DFT results

Ba2SiO4 in P-3m1 by DFT-r2SCAN => computed band-gap energy 4.64 eV
rhombohedral RbRuBr6 in R-3m by r²SCAN+rVV10 => enthalpy of formation -0.72 eV per atom
orthorhombic SrTa2O6 in Pbcn by DFT-HSE06 => computed band-gap energy 6.08 eV [expt.: SrTa2O6 (orthorhombic, Pnma): band gap 4.4 eV]
CaCoO(AsO4) in P-1, no spin by DFT-r2SCAN => enthalpy of formation -1.85 eV per atom